monoclinic ordered CuInS₁.₅Te₀.₅ (space group C2) | r²SCAN | me* 0.07 m_0
monoclinic LuBiO₄ (space group P2/c) | PBEsol | me* 0.22 m_0